Q: What does DFT (r2SCAN) give for CoPSc2 (Amm2, no. 38)?
A: The NN Co–P separation is 2.38 angstrom, the NN Sc–Co separation is 2.69 angstrom and the NN Sc–P separation is 2.70 angstrom.

Task: estimate the DFT (r2SCAN) result for HfPtZr2 (P4/mmm, no. 123).
Answer: NN Zr–Pt separation 2.89 angstrom and NN Hf–Zr separation 3.09 angstrom

Q: What does DFT (r2SCAN) give for InTaTi4 (C2/m, no. 12)?
A: The shortest Ti–Ti bond length is 2.76 angstrom, the NN Ti–Ta separation is 2.84 angstrom and the NN Ti–In separation is 2.91 angstrom.

Q: What does DFT (r2SCAN) give for Pd4Sb4Zr3 (I-42m, no. 121)?
A: The NN Zr–Pd separation is 2.69 angstrom and the NN Pd–Sb separation is 2.71 angstrom.

Q: What does DFT (r2SCAN) give for Ag3Y4Zn (P4/mmm, no. 123)?
A: The NN Y–Zn separation is 3.09 angstrom and the NN Y–Ag separation is 3.14 angstrom.

Q: What does DFT (r2SCAN) give for Ba3Lu2O9Tc (P-3m1, no. 164)?
A: The NN Tc–O separation is 1.92 angstrom, the NN Lu–O separation is 2.11 angstrom and the NN Ba–O separation is 2.89 angstrom.

Task: estimate the r2SCAN+rVV10 result for C16H24Cl4N2Pd (C2, no. 5).
Answer: NN N–H separation 1.03 angstrom, NN H–C separation 1.08 angstrom, shortest C–C bond length 1.39 angstrom, NN H–Cl separation 2.25 angstrom and NN Pd–Cl separation 2.31 angstrom

Q: What does r2SCAN+rVV10 give for C5H10N2O5 (C2/c, no. 15)?
A: The NN H–N separation is 1.01 angstrom, the NN H–O separation is 1.02 angstrom, the NN C–H separation is 1.09 angstrom and the NN C–O separation is 1.22 angstrom.

Task: estimate the DFT (r2SCAN) result for Y4Au2In5 (P2/m).
Answer: shortest Au–Au bond length 2.84 angstrom, NN Au–In separation 2.92 angstrom, NN Y–Au separation 2.97 angstrom and shortest In–In bond length 3.02 angstrom

Q: What does DFT (r2SCAN) give for Co5P3Sc2 (Cmc2_1, no. 36)?
A: The NN Co–P separation is 2.19 angstrom, the NN Sc–P separation is 2.55 angstrom and the NN Sc–Co separation is 2.66 angstrom.

Q: What does DFT (r2SCAN) give for Ag2Pd5Ti (I4/mmm, no. 139)?
A: The shortest Pd–Pd bond length is 2.71 angstrom, the NN Ti–Pd separation is 2.71 angstrom and the NN Pd–Ag separation is 2.83 angstrom.

Task: estimate the r2SCAN+rVV10 result for AuI7 (P-1, no. 2).
Answer: NN Au–I separation 2.64 angstrom and shortest I–I bond length 2.78 angstrom

Task: estimate the DFT (r2SCAN) result for BPt4 (P4/nmm, no. 129).
Answer: NN Pt–B separation 2.29 angstrom and shortest Pt–Pt bond length 2.65 angstrom

Q: What does DFT (r2SCAN) give for GaMn3Pd4 (I4/mmm, no. 139)?
A: The NN Mn–Pd separation is 2.68 angstrom and the NN Pd–Ga separation is 2.68 angstrom.

Q: What does DFT (r2SCAN) give for AgHf3K3S8 (R-3m, no. 166)?
A: The NN Hf–S separation is 2.54 angstrom, the NN Ag–S separation is 2.74 angstrom and the NN K–S separation is 3.11 angstrom.

Task: estimate the DFT (r2SCAN) result for Au7Zn2Al2 (Imm2).
Answer: NN Au–Zn separation 2.57 angstrom and NN Au–Al separation 2.65 angstrom

Q: What does DFT (r2SCAN) give for Co2Ga2Ge (P-3m1, no. 164)?
A: The NN Co–Ge separation is 2.38 angstrom and the NN Co–Ga separation is 2.44 angstrom.

Task: estimate the DFT (r2SCAN) result for ordered Sr0.25Ca0.75Ag (Pmm2, no. 25).
Answer: shortest Ag–Ag bond length 2.85 angstrom, NN Ca–Ag separation 3.16 angstrom and NN Sr–Ag separation 3.27 angstrom

Task: estimate the r2SCAN+U result for KO6UW (Imma, no. 74).
Answer: NN W–O separation 1.91 angstrom, NN U–O separation 2.12 angstrom and NN K–O separation 2.92 angstrom

Q: What does r2SCAN+rVV10 give for Cd2SiTe4 (I-42m)?
A: The NN Si–Te separation is 2.52 angstrom and the NN Cd–Te separation is 2.83 angstrom.

Task: estimate the DFT (r2SCAN) result for Lu3Pt4 (R-3, no. 148).
Answer: NN Lu–Pt separation 2.80 angstrom and shortest Pt–Pt bond length 2.82 angstrom

Task: estimate the r2SCAN+U result for F6InV (P-31c, no. 163).
Answer: NN V–F separation 1.94 angstrom and NN In–F separation 2.08 angstrom

Task: estimate the DFT (r2SCAN) result for Mg6Cu16Si7 (Fm-3m).
Answer: NN Cu–Si separation 2.36 angstrom and NN Mg–Cu separation 2.78 angstrom

Q: What does r2SCAN+rVV10 give for AuLaSe3Sr (Cmcm, no. 63)?
A: The NN Au–Se separation is 2.60 angstrom, the NN La–Se separation is 3.02 angstrom and the NN Sr–Se separation is 3.11 angstrom.